## Br in place of one Pd atom 2.3 Å below the Pd(111) surface
rev-vdW-DF2 results
Br height above the topmost atoms of the clean surface: -2.04 angstrom
Br displacement from the ideal lattice site: 0.22 angstrom
Br–Pd NN distance: 2.69 angstrom
Bader effective charge of Br: -0.04 e
max. host atom displacement: 0.11 angstrom

## Br in place of one Si atom in the top plane of the Si-terminated MnP-type RhSi(011) surface, axes b < a < c
rev-vdW-DF2 results
Br height above the topmost atoms of the clean surface: 0.73 angstrom
Br displacement from the ideal lattice site: 0.73 angstrom
Br–Rh NN distance: 2.66 angstrom
Br–Si NN distance: 3.03 angstrom
Bader effective charge of Br: -0.28 e
max. host atom displacement: 0.08 angstrom